First-principles data

According to r2SCAN with half a core hole, the O atom (of those within 4 Å) whose 1s level changes most at an O vacancy (charge +2) in non-crystalline In-Zn oxide of metal composition In:Zn = 1:1 (remark: such values missed their lab check; a learned potential made the glass; some sites aren't minima in HSE06; some sites include a lasting rearrangement of the glass) has an E_centroid (O K-edge XAS, 528–548 eV, 1 eV broadening, calibrated to expt. ZnO peak, avg. of the 9 sites bonded to 2 In + 2 Zn) of 538.37 eV, an O K-edge XAS centroid (528–548 eV, 1 eV broadening, calibrated to the measured ZnO peak, averaged over the 4 O sites bonded to 3 In) of 538.24 eV, an E_centroid (O K-edge XAS, 528–548 eV, 1 eV broadening, calibrated to expt. ZnO peak, avg. of the 8 sites bonded to 3 In + 1 Zn) of 538.22 eV, an E_centroid (O K-edge XAS, 528–548 eV, 1 eV broadening, calibrated to expt. ZnO peak, avg. of the 6 sites bonded to 1 In + 3 Zn) of 538.73 eV, a site-averaged O K-edge onset shift ΔE_onset (32 sites, relative to the same atom in the defect-free cell) of -0.19 eV and a shift in the O K-edge onset energy relative to the same atom in the defect-free structure, lowest value among 32 sites of -1.11 eV.

At the rev-vdW-DF2 with HSE06 band edges level, Si_In in InAl3As4 [P-43m, #215] (ordered structure, atoms exchanged with the bulk elements) (remark: not checked against measurements) shows a formation energy ΔEf with the Fermi level at the center of the bandgap of 0.51 eV and an equilibrium charge state for a mid-gap Fermi level of 1 e.

According to ωB97M-V/SMD//B3LYP-D4, the aqueous oxidation of the Si-Si bond of Si(OH)3-SiH2CH3 (a cluster model of carbon-doped silicon) by H2O2 (stepwise oxidative pathway, 1 M etchant, 3 added explicit waters) (remark: this method missed its lab check) has an electronic energy ΔE of the prereaction complex referenced to the free reactants of -46.3 kJ mol⁻¹, an electronic energy of the first saddle point (Si–O bond making with 3 H transfers) relative to the separated-reactant asymptote of 36.4 kJ mol⁻¹, an electronic energy of the adduct intermediate relative to the separated reactants of -5.5 kJ mol⁻¹, an electronic energy of the second transition state relative to the separated reactants, Si-O forms, Si-Si breaks, O-O breaks and H transfer of 45.1 kJ mol⁻¹ and an electronic energy of the exit-channel complex relative to the separated-reactant asymptote of -613.7 kJ mol⁻¹.

According to HSE, the Ga_In–Mo_In center in bixbyite In2O3 [Ia-3, #206] (charge +2, spin 1/2, on the In site with 6 O at a mean 2.19 Å and the In site with 6 O at a mean 2.19 Å, about C1 symmetry, nucleus: O with 1 Mo at 1.94 Å and 3 In at 2.25 to 2.36 Å, 1.94 Å from the atom with the most spin) has an isotropic ¹⁷O hyperfine constant A_iso of -2.76 MHz, a ¹⁷O dipolar hyperfine coupling T (A∥ = a_iso + 2T) of -7.55 MHz, a ¹⁷O quadrupolar coupling constant CQ of 2.15 MHz, an asymmetry parameter of the electric-field-gradient (EFG) tensor of 0.16, a site spin magnetisation (Voronoi-cell integration) of 0.046 electrons and a p contribution to the site's PAW-sphere spin magnetisation of 0.020 electrons.

According to HSE, the La_Al–V_O center in sapphire (Al2O3) (charge +1, spin 1/2, about C1 symmetry, nucleus: Al with 5 O at 1.81 to 1.96 Å, with the most spin) (remark: the isotropic part lacks core polarization) has a ²⁷Al Fermi contact coupling A_iso of 239 MHz and a b(²⁷Al) = (A∥ − A_iso)/2 of 18.3 MHz.

At the HSE06 ΔSCF on r2SCAN geometries level, a Zn atom (neighbours O at 1.95, 1.99, 2.00 and 2.24 Å; nearest metal Zn at 2.76 Å; 3.96 Å from the defect) at an O vacancy (charge +2; the missing O was bonded to 2 Ga and 2 Zn; nearest metals Ga at 1.9 Å, Zn at 2.2 Å, Zn at 2.3 Å, Ga at 3.3 Å and Zn at 3.6 Å) in non-crystalline Ga-Zn oxide of metal composition Ga:Zn = 1:1 (remark: not checked against measurements; a learned potential made the glass; includes a lasting rearrangement of the glass; without the cell's charged background, about 0.2 eV higher per unit of positive charge) shows a core-electron binding energy shift ΔCEBE of Zn 2p from the Zn mean in the defect-free film of 0.87 eV.

According to r²SCAN, a Zn atom (bonded to 3 O and 1 H; to 4 O without the defect; 1.94 Å from the defect) at an O vacancy holding two H (charge +2; as one H on metal and a hydroxyl; the missing O was bonded to 1 In and 3 Zn; nearest metals In at 1.9 Å, Zn at 2.2 Å, Zn at 2.2 Å, Zn at 2.3 Å and In at 3.3 Å) in non-crystalline In-Zn oxide of metal composition In:Zn = 1:3 (remark: not checked against measurements; a learned potential made the glass; without the cell's charged background, about 0.2 eV higher per unit of positive charge; with the core hole its sign may differ) has a Zn 1s BE shift (initial state only) vs. mean Zn BE of the defect-free film of 0.64 eV and an initial-state Zn 1s core-level shift (CLS) from the same atom's binding energy in the pristine structure of 0.80 eV.

At the HSE06 on r2SCAN geometries level, a Ga atom (bonded to 4 O; 2.88 Å from the defect) at an O vacancy holding one H (charge -1; as H on metal; the missing O was bonded to 3 Ga; nearest metals Ga at 1.6 Å, In at 2.2 Å, Ga at 2.3 Å, Ga at 2.9 Å and Ga at 3.4 Å) in non-crystalline In-Ga oxide of metal composition In:Ga = 1:2 (remark: such values missed their lab check; a learned potential made the glass; metals trap two of the electrons, and in HSE06 such forms are almost never as stable as charge +1) shows a ⁷¹Ga C_Q of 15.4 MHz.

According to r²SCAN, an O atom (bonded to 2 In, 1 Ga and 1 Zn; 3.31 Å from the defect) at an O vacancy (charge +2; the missing O was bonded to 2 Ga and 1 Zn; nearest metals Ga at 1.9 Å, Zn at 2.1 Å, Ga at 2.6 Å, Ga at 3.4 Å and Ga at 3.4 Å) in non-crystalline In–Ga–Zn oxide with [In]:[Ga]:[Zn] = 1:4:1 (remark: not checked against measurements; a learned potential made the glass; includes a lasting rearrangement of the glass; without the cell's charged background, about 0.2 eV higher per unit of positive charge; with the core hole its sign may differ) has an O 1s BE shift (initial state only) vs. mean O BE of the defect-free film of -0.04 eV and an initial-state O 1s core-level shift (CLS) from the same atom's binding energy in the pristine structure of -0.07 eV.

According to r2SCAN+rVV10, Rh(100) + 10.5 I/nm² (adsorbed on the bare surface) (1.15 nm² surface cell) (remark: a rebuilt layer, which a real surface needn't reach; its electronic state is in doubt; r2SCAN+rVV10's magnetism here may be an artefact) has a Bader charge state (average net charge) of newly added I attached to 4 Rh of 0.06 e and a mean I-Rh bond length for added I bonded to 4 Rh of 2.669 Å.

According to r2SCAN-D4//ωB97X-D3(BJ), the gas-phase ion-pair formation e⁻ + SnMe3(NiPr2) → SnMe2(NiPr2)⁺ + CH3⁻ + e⁻ (remark: not checked against measurements) has a thermochemical threshold Eth(0 K) of 8.48 eV.

According to r²SCAN, an unbroken Si-N bond near the Si3N4-on-Si(001) interface (1.8 Å into the amorphous Si3N4 from interface 1, total charge 0, reaction: among the atoms of Si-N + H2, a step that breaks H-H and forms Si-H, Si-H and N-H) (remark: one path at one site in one model; not checked against measurements) has an energy of the reaction-path starting point relative to the neutral site and H2 at infinite separation of 0.19 eV and a final-state energy relative to the isolated neutral site and gas-phase H2 of 1.29 eV.

At the binary-encounter-Bethe (BEB) theory on Hartree-Fock orbitals with an ωB97M-V threshold level, gaseous SiH(NMe2)3 (name: tris(dimethylamino)silane (3DMAS)) (remark: this method missed its lab check) shows a peak total electron-impact ionisation cross-section of 26.3 Å².

At the HSE06-D3(BJ)//r2SCAN+rVV10 level, the etch step CCl4(g) → CCl3 (on 2 Ga) + Cl (on 1 Ga), where the CCl3 is held only through its Cl, with no bond from its C to the surface (CCl4 breaking its C-Cl bond) on clean GaN(10-10) surface (0.99 nm² surface cell) (remark: a far lower form of the product probably exists; the path was followed in a higher electronic state) shows a calculated Eg of the thin slab with adsorbed products, surface states included of 1.91 eV.

At the LAK with a full core hole on r2SCAN geometries level, an O atom (neighbours Zn at 1.85 Å (which has 3 O), Zn at 1.93 Å (4 O), In at 2.04 Å (4 O); 2.91 Å from the defect) at an O vacancy (charge 0; the missing O was bonded to 1 In and 1 Ga; nearest metals In at 1.6 Å, Ga at 1.6 Å, In at 3.2 Å, Zn at 3.6 Å and Ga at 3.8 Å) in reduced-density amorphous InGaZnO4 (ρ = 4.75 g cm⁻³) (remark: such values missed their lab check; a learned potential made the glass) shows an O K-edge onset energy relative to that of the same atom in the defect-free cell of 0.06 eV and an O K-edge XAS centroid shift vs. the same atom in the defect-free structure of -0.11 eV.

According to r²SCAN, TiO2 [I4_1/amd, #141] (anatase structure, uniaxial tension along [001], all other stress components relaxed) (remark: not checked against measurements; approximate; only a few wavevectors were tested) has an ideal strength (true stress, limited by elastic instability) of 15.1 GPa and a nominal tensile strain at the onset of instability of 15.0 %.